First-principles data

Q: What does GW (G0W0@r2SCAN) give for TiSi2P4 (space group R3m) (start: r²SCAN)?
A: The calculated band gap is 0.6 eV.

Q: What does r²SCAN give for NaYPt6Au2B2 (space group P6/mmm)?
A: The formation energy is -0.6 eV/atom.

Task: estimate the r2SCAN+U+rVV10 result for monoclinic PbBiMn2AlO8 (space group Cm).
Answer: bulk modulus 94 GPa

Task: estimate the the study of a defect in HSE06 (with r2SCAN's lattice and size correction) result for a H interstitial defect (H(i)) in monoclinic GaAl3O6 (gallium aluminum oxide) (space group Cm).
Answer: formation energy of interstitial H⁺ at the valence-band top, from H2 gas, by HSE06 -1.90 eV